Computed values

Ca3PCl3 (space group Pm), keeping the Cd3PCl3 lattice by HSE → calculated E_gap 2.66 eV
BeMg4S5 (space group I-4m2) by HSE → calculated E_gap 4.52 eV